DFT results

crystal  system  functional  remark  result
an N vacancy near the interface of SiO2 on Si3N4  1.1 Å into the amorphous SiO2 from interface 1, at a site bonded to 3 Si  TASK  one site in one model; the defect moves or rebonds away from this site; its rebonding leaves an atom further out short of a bond; not converged with the cell's size; the same calculation in HSE06 missed its lab check  transition level above valence band of amorphous Si3N4 (+1/0) 1.49 eV; transition level above valence band of amorphous Si3N4 (0/-1) 2.76 eV
interstitial H near the interface of amorphous Al2O3 on amorphous Si3N4  2.4 Å into the amorphous Si3N4 from interface 2, bonded to 1 N at charge +1, bonded to 1 Si at charge -1  r2SCAN meta-GGA  one site in one model; not converged with the cell's size; its depth differs with its charge; the same calculation in HSE06 missed its lab check  transition level above valence band of amorphous Si3N4 (+1/-1) 1.76 eV